## Nb2Mo2O9N (P1), close pair
HSE results
remark: doubtful: it includes the strain energy of another functional's geometry
pairwise interaction energy ΔE_int (positive = repulsive): -0.770 eV

## Mg11MnB4N12 (#38), long dopant–dopant distance
SevenNet-l3i5 (machine-learned potential) results
remark: doubtful: the cell, or its vacuum, may be too small for this result
pairwise interaction energy ΔE_int (positive = repulsive): 0.119 eV

## Ta16Ru2C9 (#12), pair in the middle configuration
HSE results
remark: doubtful: it includes the strain energy of another functional's geometry
pairwise interaction energy ΔE_int (positive = repulsive): -0.180 eV

## Sr2In4O7N (#1), dopants close together
r2SCANh results
remark: doubtful: it includes the strain energy of another functional's geometry
pairwise interaction energy ΔE_int (positive = repulsive): -0.007 eV

## PdPt9Al6 (#8), dopants close together
EAM (force field) results
pairwise interaction energy ΔE_int (positive = repulsive): -0.018 eV

## InSn5O3F3Br3 (#1), dopants close together
r²SCAN results
remark: doubtful: it includes the strain energy of another functional's geometry
pairwise interaction energy ΔE_int (positive = repulsive): -0.606 eV

## Se18S8I (C2), middle pair
BEEF-vdW results
remark: doubtful: it includes the strain energy of another functional's geometry
pairwise interaction energy ΔE_int (positive = repulsive): -0.375 eV

## Pb6SnPTe6 (P1), far pair
rev-vdW-DF2 results
remark: doubtful: it includes the strain energy of another functional's geometry
pairwise interaction energy ΔE_int (positive = repulsive): 0.175 eV

## Ag8PdZnAl2 (#107), long dopant–dopant distance
DFT-LDA results
remark: doubtful: it includes the strain energy of another functional's geometry
pairwise interaction energy ΔE_int (positive = repulsive): 0.153 eV

## ZnCo5Al3Si6 (P31m), far pair
SevenNet-l3i5 (machine-learned potential) results
pairwise interaction energy ΔE_int (positive = repulsive): -0.062 eV

## NaGa5S9 (#1), long dopant–dopant distance
GGA-PBEsol results
remark: doubtful
pairwise interaction energy ΔE_int (positive = repulsive): 0.976 eV

## Hg2B23P10As10Sb5 (#5), long dopant–dopant distance
CHGNet 0.3.0 (machine-learned potential) results
remark: doubtful: the cells may differ in a second way, such as a distortion that only some of them made, so their differences needn't come from the stated change
pairwise interaction energy ΔE_int (positive = repulsive): 0.655 eV

## Be25As2Te27 (#44), dopants close together
OFR2 results
remark: doubtful: it includes the strain energy of another functional's geometry
pairwise interaction energy ΔE_int (positive = repulsive): -1.781 eV

## TaPd11Sn4 (#38), dopants close together
HSE results
remark: doubtful: it includes the strain energy of another functional's geometry
pairwise interaction energy ΔE_int (positive = repulsive): -0.303 eV

## Ti4Ag2Al9Fe (#8), dopants close together
GGA-PBEsol results
remark: doubtful
pairwise interaction energy ΔE_int (positive = repulsive): 0.486 eV

## Tl5HgNb2S8 (#119), long dopant–dopant distance
r²SCAN results
pairwise interaction energy ΔE_int (positive = repulsive): -0.679 eV

## Ge7SbSSe6Te (P1), close pair
r2SCAN+rVV10 results
remark: doubtful: the reference from which the result counts may be unsound
pairwise interaction energy ΔE_int (positive = repulsive): -0.269 eV

## Ag4Zn2Sn2S2Te5I (#1), pair in the middle configuration
r2SCAN+D3(BJ) results
remark: doubtful
pairwise interaction energy ΔE_int (positive = repulsive): -0.354 eV

## Ta4ScV7 (C2221), middle pair
PET-OMat-S (machine-learned potential) results
remark: doubtful: the cell, or its vacuum, may be too small for this result
pairwise interaction energy ΔE_int (positive = repulsive): -0.285 eV

## B24AuSi7 (#1), pair in the middle configuration
r²SCAN results
remark: doubtful: the reference from which the result counts may be unsound
pairwise interaction energy ΔE_int (positive = repulsive): -1.071 eV

## Ti2Ir13Rh (P42/mcm), middle pair
optB88-vdW results
remark: doubtful: it includes the strain energy of another functional's geometry
pairwise interaction energy ΔE_int (positive = repulsive): 0.024 eV

## CrFe8Ge3 (C2), close pair
MACE-MPA-0 (machine-learned potential) results
pairwise interaction energy ΔE_int (positive = repulsive): -0.066 eV

## Pd7SeTe8 (#8), long dopant–dopant distance
PET-OMat-S (machine-learned potential) results
remark: doubtful: the cell, or its vacuum, may be too small for this result
pairwise interaction energy ΔE_int (positive = repulsive): 0.011 eV

## Rh4LiSn7 (#12), dopants close together
DFT-LDA results
remark: doubtful: it includes the strain energy of another functional's geometry
pairwise interaction energy ΔE_int (positive = repulsive): 0.197 eV